DFT results

| Crystal | Space group | System | Theory | Result |
|---|---|---|---|---|
| FeRu2V | Fm-3m | in the Ru2FeSn lattice | LDA | magnetic moment 1.09 μB per atom |
| MoSeTe | P6_3mc | at 4 gigapascals | LDA | electron band mass 0.46 m_e |